As2I2SnZr [P2/m], +3% biaxial strain in the (100) plane by PBE+D3(BJ) → volume 30.1 Å³/atom
GeSiO4 [P21/c] by r²SCAN → volume 7.9 Å³/atom